First-principles data

TiSi2 [Fddd], Br trapped at a vacancy of Si; PBEsol on rescaled r2SCAN geometries (remark: not checked against measurements); log₁₀(N_vac/N_host) for a trapped Br fraction of 0.5 at T = 100 °C: -71.5; log₁₀(N_vac/N_host) for a trapped Br fraction of 0.5 at T = 400 °C: -39.7; log₁₀(N_vac/N_host) for a trapped Br fraction of 0.5 at T = 800 °C: -24.9